Within DFT-r2SCAN, monoclinic Zr7Ni8RuAs8 [Pm, monoclinic] is found to have a ΔEf of -0.8 eV per atom.
Within DFT-HSE06, A-type Pm2O3 (remark: 4f levels left out) is found to have a computed minimum direct energy gap of 5.80 eV.
Within the study of a defect (r2SCAN, against HSE06's band edges), a nitrogen dopant on an oxygen site (N_O) in monoclinic AgUVO6 [P21/c, monoclinic] is found to have a formation energy of the defect with the Fermi level at mid-gap, under growth conditions that favour it of 4.29 eV.
Within r2SCAN+rVV10, trigonal Fe2TeO6 [P321, trigonal] is found to have a net magnetization of 0.0 μ_B/atom.
orthorhombic GeRuO4(110) surface [Cmmm, orthorhombic] was studied in DFT-r2SCAN (remark: may be polar), where its surface energy per unit area equals 1.6 J/m2.
Within DFT-r2SCAN, Ti20Ga7Sn8 [Cmcm] is found to have a density of 6.46 g/cc, a decomposition energy ΔEd (compound minus competing phases) of 24 meV atom⁻¹, an atomisation energy per atom of 4.46 eV per atom and a DOS(EF) of 0.53 per eV per atom.
cubic Ni2Sc2O7 [Fd-3m, cubic] was studied in DFT-r2SCAN, where its mean atomic volume equals 10 Å³ per atom.
orthorhombic AgNb2O6 [Pbcn, orthorhombic] was studied in DFT-r2SCAN, where its ΔEf equals -2.3 eV per atom.
Within DFT-r2SCAN, orthorhombic ZnUO4 [Imma, orthorhombic] is found to have a shear modulus of 52 GPa and a Young's modulus E of 136 GPa.
cubic BaPdSi [P213, cubic] was studied in DFT-PBEsol, where its density equals 6.20 g/cc and its DOS(EF) equals 0.23 per eV per atom.
Within HSEsol, orthorhombic SrInBS4 [I222, orthorhombic] is found to have a ΔEf of -1.1 eV per atom.
monoclinic RbNi4Pb4Bi8(210) surface [P21, monoclinic] (no spin) was studied in DFT-r2SCAN, where its surface energy per unit area equals 0.1 J/m2.
orthorhombic Pt2Al(210) surface [Pnma, orthorhombic] was studied in DFT-r2SCAN, where its surface energy per unit area equals 1.7 J/m2.
Within DFT-r2SCAN, the (11-2) surface of Y2O2(CO3) [C2/c] is found to have a surface energy per unit area of 1.1 J/m2.
Within DFT-PBEsol, monoclinic Lu2Sc3O7(20-3) surface [C2/m, monoclinic] is found to have a surface energy per unit area of 1.3 J/m2.
Within r2SCAN+rVV10, trigonal CeThO4(01-12) surface [P-3m1, trigonal] is found to have a surface energy per unit area of 1.3 J/m2.
tetragonal La3ThNb8Al16 [P4/mmm, tetragonal] was studied in DFT-r2SCAN, where its computed band gap Eg equals 0.0 eV.
Within DFT-r2SCAN, rhombohedral Pb2GaNbO6(02-21) surface [R3, rhombohedral] is found to have a surface energy per unit area of 0.9 J/m2.
PbY16Ni15O56 [R-3m] was studied in r2SCAN+U, where its ΔEf equals -2.2 eV per atom.
GdFe15InSi15O48 [P1] was studied in r2SCAN+U, where its ΔEf equals -2.5 eV per atom.
Within r2SCANh, Cu16Mg8RuSi7Se24S8 [Cm] is found to have a ΔEf of -0.7 eV per atom.
triclinic FrLi3Al8Sb4Te8 [P1, triclinic] was studied in r2SCAN+D4, where its bulk modulus equals 37 GPa.
cubic Y4BiSb3 [Pm-3m, cubic] was studied in DFT-r2SCAN, where its density equals 6.36 g/cc, its decomposition energy ΔEd (compound minus competing phases) equals 3 meV atom⁻¹, its atomisation energy per atom equals 4.63 eV per atom and its DOS(EF) equals 0.10 per eV per atom.
SrLa2Y5NiBi6S2 [P63mc] was studied in r2SCAN+rVV10, where its shear modulus equals 38 GPa and its Young's modulus E equals 95 GPa.